First-principles data

| crystal | symmetry | functional | result |
|---|---|---|---|
| YCuSe2 | P-421m | r2SCAN | nearest-neighbour Cu–Se distance 2.57 Å; nearest-neighbour Y–Se distance 2.77 Å |
| Gd2CoGa8 | P4/mmm, no. 123 | r2SCAN | compression modulus 84 GPa |
| MgZr5Co6 | Immm, no. 71 | r2SCAN | ωp 3.06 eV; RMS Fermi velocity 3.96 ×10⁵ m/s; resistivity–mean free path product (ρλ) 22.5 ×10⁻¹⁶ Ω m²; minimum plasma frequency 2.69 eV; largest principal value of ωp 3.34 eV; ρ0λ along the best axis 19.3 ×10⁻¹⁶ Ω m² |
| ScPdZn | I4mm, no. 107 | r2SCAN | ρλ along the worst axis 30.6 ×10⁻¹⁶ Ω m² |
| La2Pd3SnGe4 | P-4m2, no. 115 | r2SCAN | optical absorption per unit volume of a small spherical particle in water between 400 and 700 nm 15 μm²/μm³; optical absorption per unit volume of a small spherical particle in water between 700 and 1350 nm 5.9 μm²/μm³ |
| Na2CeTiS4 | P2/m, no. 10 | r2SCAN | m(Ce) 0.91 Bohr magnetons; m(Ti) 0.88 Bohr magnetons |
| Fr2SnAt2Cl2 | I4/mmm | r²SCAN+rVV10 | in-plane electron effective mass m*ab 0.26 m₀; electron effective mass along [001] 2.9 m₀ |
| TaNbPt | Fmm2, no. 42 | r2SCAN | optical absorption per unit volume of a small spherical particle in water between 400 and 700 nm 11 μm²/μm³; optical absorption per unit volume of a small spherical particle in water between 700 and 1350 nm 4.3 μm²/μm³ |